First-principles data

| compound | space group | case | theory | result |
|---|---|---|---|---|
| K4Ta2Se9 (potassium tantalum selenide) | P2/c | - | r²SCAN | atomic volume 34.8 Å^3/atom |
| CuZn2AlS4 (copper zinc aluminum sulfide) | Pmn21 | - | r²SCAN | heat of formation -0.97 eV atom⁻¹ |
| KHgSnNb3S6 | P63 | - | r2SCAN+rVV10 | volumetric mass density 5.49 g/cm3; formation energy ΔEcp relative to the most competing phases 119 meV per atom; atomisation energy per atom 4.73 eV atom⁻¹; DOS(EF) 0.23 per eV per atom |
| Zr2TiO6 (zirconium titanium oxide) | P42/mnm | - | r²SCAN | G 104 GPa; Young's modulus (Y) 270 GPa |
| Cd3I5 (cadmium iodide) | C2/m | temperature: 300, carriers: holes, doping: 19 | strained cells' stresses (r2SCAN+rVV10) | longitudinal (P-wave) modulus fed into AMSET 24 GPa |
| SrLaZnNbO6 | P21 | (10-1) surface | r²SCAN | E_surf 1.19 J/m2 |
| inverse perovskite Ba3PbO | - | - | r2SCAN+rVV10 | G 28 GPa; Young's modulus (Y) 69 GPa |
| Tl6Cd2Br3Cl7 | Pm | - | r2SCAN+rVV10 | atomic volume 28.5 Å^3/atom |
| Ti5Ta2N8 (titanium tantalum nitride) | P-1 | - | PBEsol | volumetric mass density 7.86 g/cm3; formation energy ΔEcp relative to the most competing phases 24 meV per atom; DOS(EF) 0.29 per eV per atom |
| CuScHf2N4 (copper scandium hafnium nitride) | P-3m1 | - | HSE06 | calculated Eg (direct) 2.23 eV; calculated Eg^SOC 1.88 eV |
| UAl3 | P63/mmc | - | r²SCAN | maximum magnetic moment on an individual atom 2.38 Bohr magnetons; μ0M 0.00 T; magnitude of the spin polarization at the Fermi level 0.00 %; magnetic energy difference ΔE = E_other − EFM (lowest-energy other order) -123 meV per magnetic atom |
| Sr2Mg2CuAs3 (strontium magnesium copper arsenide) | P63/mmc | - | r2SCAN+rVV10 | atomic volume 23.6 Å^3/atom |